First-principles data

formula, symmetry, theory, highest magnetic moment on any atom [μ_B], net magnetization [T], energy by which FM order is favored over the best competing order [meV per magnetic atom]
Fe2PdS4, P21/c, r2SCAN+rVV10, 2.94, 0.00, -350
KNiMoO4F, C2/c, r2SCAN, 1.65, 0.00, -45